DFT results

Crystal & Case & Method & Remark & Result \\
\hline
gaseous Ru(SiCl3)F4 & - & ωB97M-V//ωB97X-D3(BJ) & a species has a lower, rearranged form & ground-state spin multiplicity (2S+1) 4 \\
oxidation of the Ge–H bond in the Ge cluster model Ge(GeH3)F2-H by peracetic acid in aqueous solution & 3 further explicit waters, etchant at 1 mol/L, multistep oxidation & PBE0-D3(BJ)/SMD//B3LYP-D4 & this method missed its lab check; in ωB97M-V/SMD it lies below a neighboring minimum, so is no barrier from that side & Gibbs free energy of the first transition state (Ge-O bond formation and H transfer) relative to the separated reactants at 25 °C 33.0 kJ/mol \\